We ran LDA on ordered LaSb0.75As0.25 (Pm-3m) and found that its transverse elastic wave velocity in the polycrystal is 2.313 km/s and its ΘD (elastic) is 242.3 K.

When CuCdGaS3 (Cm) (-1.5% biaxial strain in the (001) plane) is calculated with HSE06, the computed lowest direct band-gap energy E_dir is 1.458 eV, the energy difference ΔE with respect to the unstrained lattice is 2.867 meV atom⁻¹ and the average in-plane normal stress (+ tensile, − compressive) is -1.478 GPa.

We ran HSE06 on ordered Mg0.5Cd0.5S (P4/mmm) (on the lattice of MgCdSe2) and found that its computed lowest direct band-gap energy E_dir is 1.957 eV.

When Ga2SnSi3O11 (P1) is calculated with SevenNet-l3i5+D3(BJ) (machine-learned potential) (remark: without LO-TO splitting), the ω_max(Γ) is 1077 cm⁻¹.

When Mn2N (P63/mmc) is calculated with HSE12s, the computed VBM–CBM gap is 0.0 eV.

We ran HSE12s on RhCu5 (Cmmm) (+3.6% shear strain between [100] and [001]) and found that its DOS near EF (about ±0.2 eV) is 0.252 states/eV per atom, its energy difference ΔE with respect to the unstrained lattice is 2.942 meV atom⁻¹ and its σ_shear is 2.161 GPa.

We ran PET-MAD-S 1.6 (machine-learned potential) on A15 V3Ga (Pm-3n) (+1.8% shear strain between [110] and [001]) (remark: without LO-TO splitting) and found that its ω_max(Γ) is 253 cm⁻¹.

We ran r2SCAN on Mg4Te3O (P-43m) and found that its average volume per atom is 26 Å³/atom.

When Bi2Te2Se (P21/m) is calculated with r2SCAN, the lowest optical-branch frequency at the BZ center (negative for an imaginary mode) is 20.37 cm⁻¹, the isotropic average of the lattice thermal conductivity tensor at 300 K is 0.440 W/m-K and the mean κ_lat of the monoisotopic crystal at T = 300 K is 0.441 W/m-K. In the lab, Bi2Te2Se (R-3m) shows a thermal conductivity of 0.013 W/(cm K) (300 K, lattice part, n-type).

We ran r2SCAN+rVV10 on MnHg3Se4 (P-42m) and found that its net magnetization is 0.0 μB per atom.

When Hf2TiS4Se2 (Cm) is calculated with r2SCAN+D3(BJ), the density is 5.720 g/cc, the average nearest-neighbour interatomic distance is 2.490 Å, the unit-cell parameter a is 6.231 Å, the unit-cell parameter b is 10.81 Å, the unit cell dimension c is 5.955 Å and the interaxial angle β in the conventional cell is 90.38 degrees.

When Hg2Al (P63mc) is calculated with MACE-MPA-0 (machine-learned potential), the average volume per atom is 24 Å³/atom.

We ran HSE03 on YRhPb (P4/nmm) and found that its computed VBM–CBM gap is 0.0 eV.

When Y2LiSi2 (P4/mbm) is calculated with HSE06, the ΔHf is -0.7 eV atom⁻¹.

We ran LAK on chalcopyrite MgGeAs2 and found that its ΔHf is -0.3 eV atom⁻¹.

We ran PET-OMat-S (machine-learned potential) on CaYRh2 (P4/mmm) and found that its lowest optical-branch frequency at the BZ center (negative for an imaginary mode) is 107.1 cm⁻¹.

We ran GAM on antiperovskite Mg3NBi (at 20 GPa) and found that its average volume per atom is 15 Å³/atom.

We ran PBEsol+DMFT on Ni2Ga2Sn (P-3m1) (-1.5% biaxial strain in the (0001) plane) and found that its computed VBM–CBM gap is 0.0 eV.

When ordered Ga0.8In0.2N (Immm) is calculated with r2SCAN+D3(BJ), the ΔHf is -0.1 eV atom⁻¹.

We ran PBEsol on GaAlPSb (Pmm2) and found that its average volume per atom is 24 Å³/atom.

We ran LDA on Sr2CaPbTe4 (P2/m) (+1% uniaxial strain along [001]) and found that its average volume per atom is 33 Å³/atom.

When Ba2LaNbO6 (R-3) (on the lattice of Ba2LaBiO6) is calculated with DD-PBE0, the computed VBM–CBM gap is 5.1 eV.

When Bi2ScAlO6 (R-3) is calculated with TPSSh, the computed VBM–CBM gap is 3.5 eV.

When In2AlNSb2 (P3m1) is calculated with r2SCAN, the DOS near EF (about ±0.2 eV) is 0.160 states/eV per atom.

We ran HSE06 on BaSrCa2Sb2O (I4mm) (-3.6% biaxial strain in the (001) plane, other dimensions held) and found that its computed lowest direct band-gap energy E_dir is 1.006 eV, its energy difference ΔE with respect to the unstrained lattice is 31.58 meV atom⁻¹ and its average in-plane normal stress (+ tensile, − compressive) is -5.257 GPa.

We ran PET-OMat-S (machine-learned potential) on Nb2Co2GaSb (I-42d) and found that its compression modulus is 163 GPa.

We ran PBEsol on ordered Ga0.2Al0.8P (I-4m2) (on the lattice of GaAl4As5) and found that its computed lowest direct band-gap energy E_dir is 1.639 eV.

When RbAlSi (P-6m2) (on the lattice of CsAlSi) is calculated with optB88-vdW, the computed lowest direct band-gap energy E_dir is 0.326 eV.

When LaScMo10 (I4/mmm) is calculated with optB88-vdW, the DOS near EF (about ±0.4 eV) is 0.793 states/eV per atom.

We ran HSE06 on V3Ru (Immm) and found that its DOS near EF (about ±0.2 eV) is 0.467 states/eV per atom and its mean magnitude of the group velocity on the Fermi surface is 5.284 10⁵ m/s.

When W3CrSi2C6 (P3m1) is calculated with PBEsol, the compression modulus is 216 GPa.

We ran PBEsol on Ac3LuO6 (Cm) and found that its average electron effective mass is 0.34 m_e.